Calculated properties

formula	symmetry	case	method	remark	result
tetragonal Al$_{3}$Os$_{2}$	I4/mmm	freestanding 1.27 nm (101) film, 21 atomic layers, symmetric Al termination, as-cut d$_{12}$ = 0.59 Å to the subsurface Al layer	RPBE on rescaled r2SCAN geometries	this method missed its lab check on elements' work functions	work function Φ 3.85 eV
cubic RuSi	Pm$\bar{3}$m	freestanding 3.06 nm (100) film, atomic layers: 21, termination: Si on both faces	PBEsol on rescaled r2SCAN geometries	this method missed its lab check on elements' work functions	work function Φ 5.45 eV
ZrN(100) + 1.2 F/nm² (adsorbed on the bare surface)	-	periodic surface cell, 0.84 nm² in area	rev-vdW-DF2//r2SCAN+rVV10	-	WF 3.39 eV; change in work function from the unmodified surface 0.67 eV
hexagonal NbSi$_{2}$	P6$_{2}$22	freestanding 1.32 nm (0001) film, 6-layer slab	r2SCAN	this method missed its lab check on elements' work functions	work function Φ 4.04 eV
an adlayer of acac on Al/Cu-terminated η2-CuAl(001) (axes b < c < a)	-	1.23 nm² cell, acac: acetylacetonate	rev-vdW-DF2	-	Φ(θ = 0.8 nm⁻²) 3.36 eV; mean Bader charge per adsorbate at 0.8 per nm² -1.05 e; Φ(θ = 1.6 nm⁻²) 2.94 eV; mean Bader charge per adsorbate at 1.6 per nm² -1.08 e; Φ(θ = 2.4 nm⁻²) 2.72 eV; mean Bader charge per adsorbate at 2.4 per nm² -1.11 e
S/Nb(110) with 3.3 S atoms nm⁻² adsorbed on the originally clean surface	-	periodic surface cell, 0.92 nm² in area	rev-vdW-DF2//r2SCAN+rVV10	r2SCAN+rVV10 missed its lab check on level shifts	WF 5.04 eV; change in work function from the unmodified surface 0.32 eV
initially bare Cu(111), after adsorbing 18.2 Br per nm²	-	0.66 nm² cell	RPBE//r2SCAN+rVV10	a lower structure may exist; a rebuilt layer, which a real surface needn't reach; r2SCAN+rVV10 missed its lab check on level shifts	WF 5.47 eV; change in work function from the unmodified surface 0.80 eV
cubic CoSi	P2$_{1}$3	freestanding 0.62 nm (110) film, 12 atomic planes, Si termination top and bottom (termination plane 0.58 Å above the next Co/Si plane), top face covered by 3.7 Cl/nm² in an ordered layer	PBEsol on rescaled r2SCAN geometries	this method missed its lab check on elements' work functions	average work function of the top and bottom surfaces 4.79 eV
Al-terminated NiAl(100) with an adlayer of NH$_{3}$	-	slab area 1.0 × 10⁻¹⁴ cm² per cell	rev-vdW-DF2	-	Φ(θ = 7.0 nm⁻²) 2.35 eV; mean Bader charge per adsorbate at 7.0 per nm² -0.27 e; Φ(θ = 8.0 nm⁻²) 2.27 eV; mean Bader charge per adsorbate at 8.0 per nm² -0.30 e
Br/Mo(100) with 5.1 Br atoms nm⁻² adsorbed on the originally clean surface	-	periodic surface cell, 0.79 nm² in area	r2SCAN+rVV10	r2SCAN+rVV10's magnetism here may be an artefact; this method missed its lab check on level shifts	WF 4.58 eV; change in work function from the unmodified surface 0.42 eV
ScAl	Pm-3m	free-standing 1.18 nm thick (100) film, 7 atomic layers, both faces Al-terminated	r2SCAN	this method missed its lab check on elements' work functions	work function Φ 3.86 eV
hexagonal TaN	P$\bar{6}$m2	freestanding nanowire (growth direction [0001], diameter 1.34 nm), 38-atom Ta$_{19}$N$_{19}$ repeat unit	RPBE on rescaled r2SCAN geometries	this method missed its lab check on elements' work functions	work function Φ 4.53 eV
atomic O adlayer on Al/Ru-terminated RuAl(110)	-	slab area 1.01 × 10⁻¹⁴ cm² per cell	rev-vdW-DF2	the surface itself rearranges	Φ(θ = 9.9 nm⁻²) 5.91 eV; mean Bader charge per adsorbate at 9.9 per nm² -1.43 e; Φ(θ = 11.8 nm⁻²) 6.07 eV; mean Bader charge per adsorbate at 11.8 per nm² -1.39 e
cubic W	Im$\bar{3}$m	freestanding 1.12 nm (110) film, slab of 5 atomic layers, ordered O adlayer (7 atoms/nm²) on the top surface	PBEsol on rescaled r2SCAN geometries	this method missed its lab check on elements' work functions	average work function of the top and bottom surfaces 5.01 eV
trigonal Al$_{3}$Pd$_{2}$	P$\bar{3}$m1	freestanding 3 nm (10$\bar{1}$0) film, atomic layers: 25, termination: Al on both faces	RPBE on rescaled r2SCAN geometries	this method missed its lab check on elements' work functions	work function Φ 3.94 eV
tetragonal AlTi	P4/mmm	freestanding 1.16 nm (111) film, 5-atomic-layer film, indexed in the four-atom cell setting	RPBE on rescaled r2SCAN geometries	this method missed its lab check on elements' work functions	work function Φ 4.19 eV
bare cobalt (0001) facet	-	periodic surface cell, 0.63 nm² in area	rev-vdW-DF2//r2SCAN+rVV10	-	WF 5.24 eV
CN on Ir(100)	-	slab area 1.19 × 10⁻¹⁴ cm² per cell	rev-vdW-DF2	-	Φ(θ = 6.7 nm⁻²) 6.11 eV; mean Bader charge per adsorbate at 6.7 per nm² -0.61 e; Φ(θ = 7.6 nm⁻²) 6.89 eV; mean Bader charge per adsorbate at 7.6 per nm² -0.54 e; Φ(θ = 8.4 nm⁻²) 7.54 eV; mean Bader charge per adsorbate at 8.4 per nm² -0.48 e
tetragonal HfAl$_{3}$	I4/mmm	freestanding 0.45 nm (101) film, D022, 5 layers thick, both faces Al-terminated, termination plane 0.90 Å over the next Al layer	PBEsol on rescaled r2SCAN geometries	this method missed its lab check on elements' work functions	work function Φ 4.02 eV
tetragonal ZrAl$_{3}$	I4/mmm	freestanding 3.66 nm (001) film, D0₂₃ structure, symmetric Al-terminated slab of 25 layers, cut 2.14 Å above the next layer containing both Al and Zr	PBEsol on rescaled r2SCAN geometries	this method missed its lab check on elements' work functions	work function Φ 4.20 eV
adlayer of EtCp on Co/Si-terminated CoSi$_{2}$(110)	-	slab area 1.21 × 10⁻¹⁴ cm² per cell	rev-vdW-DF2	-	Φ(θ = 3.3 nm⁻²) 3.43 eV; mean Bader charge per adsorbate at 3.3 per nm² -1.21 e; Φ(θ = 4.9 nm⁻²) 3.75 eV; mean Bader charge per adsorbate at 4.9 per nm² -0.62 e
NiSi	Pnma	free-standing 1.17 nm thick (010) film, 7 atomic layers, with 3.5 Cl atoms/nm² adsorbed in an ordered layer on the top face	PBEsol on rescaled r2SCAN geometries	this method missed its lab check on elements' work functions	average work function of the top and bottom surfaces 4.96 eV
cubic Au	Fm$\bar{3}$m	freestanding 1.19 nm (111) film, slab of 5 atomic layers, ordered H adlayer (6.8 atoms/nm²) on the top surface	RPBE on rescaled r2SCAN geometries	this method missed its lab check on elements' work functions	average work function of the top and bottom surfaces 4.92 eV
hexagonal Os	P6$_{3}$/mmc	freestanding 1.08 nm (0001) film, slab of 5 atomic layers, ordered N adlayer (7.7 atoms/nm²) on the top surface	r2SCAN	this method missed its lab check on elements' work functions	average work function of the top and bottom surfaces 5.67 eV
N/Ag(111) with 13.9 N atoms nm⁻² adsorbed on the originally clean surface	-	periodic surface cell, 0.86 nm² in area	r2SCAN+rVV10	a rebuilt layer, which a real surface needn't reach; the slab may be too thin; this method missed its lab check on level shifts	WF 5.99 eV; change in work function from the unmodified surface 1.48 eV
trigonal Ta$_{2}$N	P$\bar{3}$m1	freestanding nanowire (growth direction [2$\bar{1}$$\bar{1}$0], diameter 0.81 nm), 12-atom Ta$_{8}$N$_{4}$ repeat unit	PBEsol on rescaled r2SCAN geometries	this method missed its lab check on elements' work functions	work function Φ 4.23 eV
cubic Ni	Fm$\bar{3}$m	freestanding 1.2 nm (111) film, 6-layer slab	RPBE on rescaled PBEsol geometries	this method missed its lab check on elements' work functions	work function Φ 4.83 eV
Pt	Fm-3m	free-standing 1.13 nm thick (111) film, 5 atomic layers, with 7.5 N atoms/nm² adsorbed in an ordered layer on the top face	PBEsol	this method missed its lab check on elements' work functions; the adsorbed layer is unstable against desorbing as molecules	average work function of the top and bottom surfaces 6.03 eV
trigonal Al$_{3}$Cu$_{2}$	P$\bar{3}$m1	freestanding nanowire (growth direction [2$\bar{1}$$\bar{1}$0], diameter 0.56 nm), 7-atom Al$_{4}$Cu$_{3}$ repeat unit	r2SCAN	this method missed its lab check on elements' work functions	work function Φ 4.28 eV
orthorhombic TiSi$_{2}$	Fddd	freestanding 1.24 nm (010) film, a < b < c setting, 18 layers of atoms, top and bottom cleaved 0.72 Å beyond the next Ti layer to expose Si, top covered with an ordered array of 4.9 N adatoms per nm²	RPBE on rescaled r2SCAN geometries	this method missed its lab check on elements' work functions; partly reconstructed from the ideal cut	average work function of the top and bottom surfaces 4.92 eV
Mo3Si	Pm-3n	free-standing 0.43 nm diameter [110] nanowire, 7 atoms per repeat, as Mo5Si2	r2SCAN	this method missed its lab check on elements' work functions; magnetic here, unlike the bulk, perhaps spuriously; counted from a Fermi level inside its gap	work function Φ 3.68 eV
cubic RhSi	P2$_{1}$3	freestanding nanowire (growth direction [111], diameter 1.3 nm), 84-atom Rh$_{42}$Si$_{42}$ repeat unit	RPBE on rescaled r2SCAN geometries	this method missed its lab check on elements' work functions; partly reconstructed from the ideal cut	work function Φ 4.57 eV